{"formula": "a-InGaZnO₄ at a low density of 4.75 g/cm³", "case": "O atom (bonded to 1 In, 1 Ga and 2 Zn at 1.89 to 2.26 Å), pristine structure from quench run 2", "xc": "LAK on r2SCAN geometries", "remark": "such values missed their lab check; a learned potential made the glass", "nuclear quadrupole coupling constant C_Q of ¹⁷O [MHz]": -2.98}